Simulation summary

compound, space group, method, remark, excess enthalpy over a mechanical mixture of Pm Pb2Sn2S3Se and Pm Ge2Sn2S3Se [meV atom⁻¹]
PbGeSn2S3Se, Pm, WC, doubtful: it includes the strain energy of another functional's geometry, 16.97